gaseous MeCHO⁺, doublet, cation of: acetaldehyde
functional: ωB97X-D3(BJ)
zero point energy (ZPE): 1.457 eV
lowest normal-mode frequency (harmonic): 156 cm⁻¹
highest ν_harm: 3217 cm⁻¹

gaseous BI2, name: boron diiodide
functional: ωB97X-D3(BJ)
zero point energy (ZPE): 0.086 eV

gaseous Nb(NtBu)(OH)2⁺, singlet, cation of: (tert-butylimido)dihydroxoniobium
functional: ωB97X-D3(BJ)
zero point energy (ZPE): 4.210 eV

gaseous LaCl, name: lanthanum monochloride
functional: ωB97X-D3(BJ)
remark: a ground state's spin is unsure
zero point energy (ZPE): 0.022 eV
harmonic wave number ν̃_harm: 351 cm⁻¹

gaseous Zn(OSiMe3)⁻, singlet, anion of: (trimethylsiloxo)zinc
functional: ωB97X-D3(BJ)
zero point energy (ZPE): 3.100 eV

gaseous IrF(CO)3⁻, doublet, anion of: tricarbonylfluoroiridium
functional: ωB97X-D3(BJ)
zero point energy (ZPE): 0.710 eV
lowest normal-mode frequency (harmonic): 46 cm⁻¹
highest ν_harm: 2091 cm⁻¹

gaseous Ru(NH2)⁻, triplet, anion of: amidoruthenium
functional: ωB97X-D3(BJ)
remark: a ground state's spin is unsure
zero point energy (ZPE): 0.629 eV

gaseous TiOCl⁺, singlet, cation of: chlorooxotitanium
functional: ωB97X-D3(BJ)
zero point energy (ZPE): 0.123 eV

gaseous Rh(acac)2⁺, singlet, cation of: bis(acetylacetonato)rhodium
functional: ωB97X-D3(BJ)
remark: a ground state's spin is unsure
zero point energy (ZPE): 6.237 eV

gaseous GeMe(NH2), name: amido(methyl)germanium
functional: ωB97X-D3(BJ)
zero point energy (ZPE): 1.680 eV
lowest normal-mode frequency (harmonic): 39 cm⁻¹
highest ν_harm: 3702 cm⁻¹

gaseous Ta(tBu)Cl4⁻, doublet, anion of: (tert-butyl)tetrachlorotantalum
functional: ωB97X-D3(BJ)
zero point energy (ZPE): 3.418 eV

gaseous EtNH2, name: ethylamine
functional: ωB97X-D3(BJ)
zero point energy (ZPE): 2.540 eV

gaseous Ru(CO)3(NCMe), name: (acetonitrile)tricarbonylruthenium
functional: ωB97X-D3(BJ)
zero point energy (ZPE): 1.972 eV

gaseous CF2Cl2⁻, doublet, much stretched, anion of: dichlorodifluoromethane
functional: ωB97X-D3(BJ)
zero point energy (ZPE): 0.277 eV
lowest normal-mode frequency (harmonic): 68 cm⁻¹
highest ν_harm: 1121 cm⁻¹

gaseous SnF2⁺, doublet, cation of: tin difluoride
functional: ωB97X-D3(BJ)
zero point energy (ZPE): 0.091 eV

gaseous CH2OMe, name: methoxymethyl radical
functional: ωB97X-D3(BJ)
zero point energy (ZPE): 1.803 eV
lowest normal-mode frequency (harmonic): 166 cm⁻¹
highest ν_harm: 3283 cm⁻¹

gaseous SiH2ClI, name: chloroiodosilane
functional: ωB97X-D3(BJ)
zero point energy (ZPE): 0.544 eV
lowest normal-mode frequency (harmonic): 137 cm⁻¹
highest ν_harm: 2308 cm⁻¹

gaseous Fe(CO)5, name: pentacarbonyliron
functional: ωB97X-D3(BJ)
zero point energy (ZPE): 1.177 eV

gaseous Zn(SiCl3)Cl⁺, doublet, cation of: chloro(trichlorosilyl)zinc
functional: ωB97X-D3(BJ)
zero point energy (ZPE): 0.201 eV
lowest normal-mode frequency (harmonic): 17 cm⁻¹
highest ν_harm: 700 cm⁻¹

gaseous ZrCpH2⁺, singlet, cation of: (cyclopentadienyl)dihydridozirconium
functional: ωB97X-D3(BJ)
zero point energy (ZPE): 2.677 eV

gaseous SnS2⁺, doublet, cation of: tin disulfide
functional: ωB97X-D3(BJ)
zero point energy (ZPE): 0.069 eV

gaseous Pd(PF3)3⁻, doublet, anion of: tris(trifluorophosphine)palladium
functional: ωB97X-D3(BJ)
zero point energy (ZPE): 0.803 eV

gaseous WSF3⁺, singlet, cation of: trifluorosulfidotungsten
functional: ωB97X-D3(BJ)
zero point energy (ZPE): 0.253 eV
lowest normal-mode frequency (harmonic): 180 cm⁻¹
highest ν_harm: 791 cm⁻¹

gaseous GeF2I2, name: difluorodiiodogermane
functional: ωB97X-D3(BJ)
zero point energy (ZPE): 0.176 eV
lowest normal-mode frequency (harmonic): 70 cm⁻¹
highest ν_harm: 741 cm⁻¹

gaseous YCl3(C2H4), name: trichloro(ethylene)yttrium
functional: ωB97X-D3(BJ)
zero point energy (ZPE): 1.534 eV

gaseous ZnEt2(OMe2), name: (dimethyl ether)diethylzinc
functional: ωB97X-D3(BJ)
zero point energy (ZPE): 5.753 eV

gaseous RhF5⁺, quartet, cation of: rhodium pentafluoride
functional: ωB97X-D3(BJ)
zero point energy (ZPE): 0.330 eV
lowest normal-mode frequency (harmonic): 129 cm⁻¹
highest ν_harm: 766 cm⁻¹

gaseous CoOCl⁺, quartet, cation of: chlorooxocobalt
functional: ωB97X-D3(BJ)
remark: a ground state's spin is unsure
zero point energy (ZPE): 0.098 eV

gaseous PH2(OEt)⁺, doublet, cation of: ethoxyphosphine
functional: ωB97X-D3(BJ)
zero point energy (ZPE): 2.424 eV

gaseous SnH2(CF3)⁺, singlet, cation of: dihydrido(trifluoromethyl)tin
functional: ωB97X-D3(BJ)
zero point energy (ZPE): 0.728 eV
lowest normal-mode frequency (harmonic): 68 cm⁻¹
highest ν_harm: 2081 cm⁻¹

gaseous Ti(OtBu), name: (tert-butoxo)titanium
functional: ωB97X-D3(BJ)
remark: a ground state's spin is unsure
zero point energy (ZPE): 3.426 eV

gaseous SnCl2(OH)⁺, singlet, cation of: dichloro(hydroxo)tin
functional: ωB97X-D3(BJ)
zero point energy (ZPE): 0.439 eV
lowest normal-mode frequency (harmonic): 103 cm⁻¹
highest ν_harm: 3803 cm⁻¹